Calculated properties

Calculations on Tl2CuZnF6 (I4/mmm) with HSE yield a largest absolute integrated magnetization in any Cu atomic sphere of 0.82 μ_B. With HSE, we obtain for Mn2BiNaCl8 (P2/m) a largest absolute integrated magnetization in any Mn atomic sphere of 4.48 μ_B. With HSE, we obtain for Nb4WSe10 (R3m) a largest absolute integrated magnetization in any Nb atomic sphere of 0.60 μ_B. Calculations on EuWF6 (C2/m) with HSE yield a largest absolute integrated magnetization in any Eu atomic sphere of 6.66 μ_B and a largest absolute integrated magnetization in any W atomic sphere of 1.02 μ_B. With HSE, we obtain for UTl2OF5 (I4mm) a largest absolute integrated magnetization in any U atomic sphere of 0.77 μ_B. Calculations on Mn3LiRb4F12 (Im-3m) with HSE yield a largest absolute integrated magnetization in any Mn atomic sphere of 4.01 μ_B. Calculations on CrRb2Cl4F2 (Fmmm) with HSE yield a largest absolute integrated magnetization in any Cr atomic sphere of 1.67 μ_B. Calculations on BiSr4O7 (P2_1) with HSE yield a largest absolute integrated magnetization in any O atomic sphere of 0.85 μ_B. With HSE, we obtain for K3MnAs2O8 (C2/m) a largest absolute integrated magnetization in any Mn atomic sphere of 3.42 μ_B. With HSE, we obtain for CuNi2P2O8 (P-1) a largest absolute integrated magnetization in any Ni atomic sphere of 1.72 μ_B and a largest absolute integrated magnetization in any Cu atomic sphere of 0.76 μ_B. With HSE, we obtain for CrSO4 (Cmcm) a largest absolute integrated magnetization in any Cr atomic sphere of 3.16 μ_B. With HSE, we obtain for Tl2InPaTe4 (P2/m) a largest absolute integrated magnetization in any Pa atomic sphere of 0.88 μ_B. With HSE, we obtain for CuCdSe2O6 (P2_1/c) a largest absolute integrated magnetization in any Cu atomic sphere of 0.75 μ_B. With HSE, we obtain for ordered Ta0.5Nb0.5VO3 (R3) a largest absolute integrated magnetization in any V atomic sphere of 2.05 μ_B and a largest absolute integrated magnetization in any Nb atomic sphere of 0.79 μ_B. Calculations on NaAg2SnCl8 (P2/m) with HSE yield a largest absolute integrated magnetization in any Ag atomic sphere of 0.21 μ_B and a largest absolute integrated magnetization in any Cl atomic sphere of 0.16 μ_B. Calculations on Fe5K17O16 (Cm) with HSE yield a largest absolute integrated magnetization in any Fe atomic sphere of 3.73 μ_B and a largest absolute integrated magnetization in any O atomic sphere of 0.21 μ_B. Calculations on WNaKCl6 (P-31c) with HSE yield a largest absolute integrated magnetization in any W atomic sphere of 1.24 μ_B. With HSE, we obtain for Mn3YSr2O8 (P4/mmm) a largest absolute integrated magnetization in any Mn atomic sphere of 3.55 μ_B. With HSE, we obtain for UCs2Cl4F2 (P-1) a largest absolute integrated magnetization in any U atomic sphere of 1.60 μ_B. Calculations on CoCu2Cl4 (I-42m) with HSE yield a largest absolute integrated magnetization in any Co atomic sphere of 2.59 μ_B. Calculations on V2TlCs3Br9 (C2/m) with HSE yield a largest absolute integrated magnetization in any V atomic sphere of 2.52 μ_B. With HSE, we obtain for MnRb3O3 (P2_1/c) a largest absolute integrated magnetization in any Mn atomic sphere of 3.12 μ_B. Calculations on AuCuF4 (I4/mcm) with HSE yield a largest absolute integrated magnetization in any Cu atomic sphere of 0.75 μ_B and a largest absolute integrated magnetization in any Au atomic sphere of 0.49 μ_B. With HSE, we obtain for Hg2CsF8 (Immm) a largest absolute integrated magnetization in any Hg atomic sphere of 0.18 μ_B. Calculations on Cr3Na3GeO8 (R-3m) with HSE yield a largest absolute integrated magnetization in any Cr atomic sphere of 2.47 μ_B. With HSE, we obtain for Rb2MnGeI6 (P1) a largest absolute integrated magnetization in any Mn atomic sphere of 4.48 μ_B. Calculations on MnTeO2 (R-3m) with HSE yield a largest absolute integrated magnetization in any Mn atomic sphere of 4.14 μ_B. Calculations on MoAgCl4 (C2/c) with HSE yield a largest absolute integrated magnetization in any Mo atomic sphere of 2.10 μ_B. With HSE, we obtain for IrRu7O16 (Immm) a largest absolute integrated magnetization in any Ru atomic sphere of 1.07 μ_B and a largest absolute integrated magnetization in any Ir atomic sphere of 0.41 μ_B. Calculations on NiBa3Sb2O9 (P6_3/mmc) with HSE yield a largest absolute integrated magnetization in any Ni atomic sphere of 1.75 μ_B. Calculations on ordered Rb1.5Na0.5FeCl4 (C2/m) with HSE yield a largest absolute integrated magnetization in any Fe atomic sphere of 3.46 μ_B. Calculations on Ag3Cl8 (C2/m) with HSE yield a largest absolute integrated magnetization in any Ag atomic sphere of 0.38 μ_B and a largest absolute integrated magnetization in any Cl atomic sphere of 0.23 μ_B.